First-principles data

crystal	space group	case	method	remark	formation energy [eV]
ordered Ge0.25Si0.75	#6	neutral Ge vacancy (V_{Ge}) (site 3 of 3), 24-site supercell, μ_Ge at the Ge-rich limit	MACE-MPA-0 (machine-learned potential)	doubtful: the cells may differ in a second way, such as a distortion that only some of them made, so their differences needn't come from the stated change	2.91
orthorhombic InS	-	neutral In vacancy (V_{In}), 32-site supercell, μ_In at the In-rich limit	PBEsol	-	3.23
MgSiO3	#155	neutral Mg vacancy (V_{Mg}), vs. pure elements, 40 atoms/cell	r2SCAN	doubtful: it includes the strain energy of another functional's geometry	8.47
ordered GaAs0.5Sb0.5	#156	neutral Cu interstitial (Cu_{i}), vs. pure elements, 36 atoms/cell	r2SCAN	-	1.68
yttrium indium aluminum nitride (Y4InAlN6)	#156	neutral In antisite on the Y site (In_{Y}) (site 4 of 4), vs. pure elements, 36 atoms/cell	PET-OMat-S (machine-learned potential)	-	3.88
lead tin selenide (PbSnSe2)	#1	neutral Sn vacancy (V_{Sn}) (site 1 of 3), vs. pure elements, 24 atoms/cell	PET-OMAD-S (machine-learned potential)	-	1.00
NiPS3	-	neutral P vacancy in a sheet, 30-atom cell, from the pure elements	LDA	doubtful	-0.48
MoWSSe3	#156	neutral Se vacancy (V_{Se}) (site 1 of 3), vs. pure elements, 24 atoms/cell	LAK	doubtful: it includes the strain energy of another functional's geometry	2.29
WSiC2	#156	neutral Cu interstitial (Cu_{i}), vs. pure elements, 36 atoms/cell	WC	doubtful: it includes the strain energy of another functional's geometry	4.11
Cs2FCl	R-3m	neutral Cs vacancy, under -1.2% of biaxial strain in the (0001) plane (on the ordered crystal's own axes), 28-atom cell, from the pure elements	r²SCAN+D4	doubtful: it includes the strain energy of another functional's geometry	5.54
barium strontium titanium oxide (BaSrTi2O6)	#99	neutral O vacancy (V_{O}) (site 1 of 4), vs. pure elements, 30 atoms/cell	SevenNet-0 (machine-learned potential)	-	4.99
Hf2P2S	P-3m1	neutral S vacancy, 30-atom cell, from the pure elements	PET-OMAD-S (machine-learned potential)	-	2.58